Computed values

gamma-GaSe [R3m, No. 160], freestanding sheet, 1L nanosheet by PBE+D3(BJ) => ionization potential 5.8 eV [observed: GaSe (phase not stated): ionisation energy 5.4 eV]
CdMg3S2Se2 [Cmm2] by GGA-PBEsol => average electronic part of the relative permittivity 4.942, n<sub>avg</sub> (long-wavelength limit, mean over directions) 2.223
Bi3SbTe6 [Cm], sheet, 1 layer by LDA => ionization potential 5.5 eV
NbW2Mo [C2/m], neutral Nb-on-Mo antisite, 32-atom cell by GGA-PBE => density of states within about 0.4 eV of the Fermi energy 0.485 states/eV per atom